First-principles data

- SnCdSSe in R3m, sheet, 2 layers: DFT-LDA calculated Eg (direct) 0.843 eV
- γ-CuBr in F-43m: RPBE calculated electronic band gap 1.2 eV [measured: band gap 3.0 eV (approximate)]